DFT results

We ran r2SCAN on GeP<sub>7</sub> in P2<sub>1</sub>/c, monoclinic and found that its nearest neighbours (P–P) is 2.20 Å and its nearest neighbours (Ge–P) is 2.51 Å.

When MnP<sub>2</sub>SrTc in I-4m2, tetragonal is calculated with r2SCAN, the nearest neighbours (Mn–P) is 2.36 Å, the nearest neighbours (Tc–P) is 2.36 Å and the nearest neighbours (Sr–P) is 3.26 Å.

We ran r2SCAN on AlB<sub>4</sub>Nb in Immm, orthorhombic and found that its nearest neighbours (B–B) is 1.71 Å, its nearest neighbours (Al–B) is 2.41 Å and its nearest neighbours (Nb–B) is 2.42 Å.

We ran r2SCAN on Cs<sub>3</sub>F<sub>9</sub>KPb<sub>2</sub> in P-3m1, trigonal and found that its nearest neighbours (Pb–F) is 2.25 Å, its nearest neighbours (K–F) is 2.55 Å and its nearest neighbours (Cs–F) is 3.24 Å.